Q: What does PBEsol give for magnesium diffusing along a symmetric Σ3 (112)[11̄0] tilt boundary in FCC copper (remark: the same calculation in r2SCAN missed its lab check)?
A: The segregation energy from the energetically most favorable site in bulk copper (negative if exothermic) is -0.32 eV.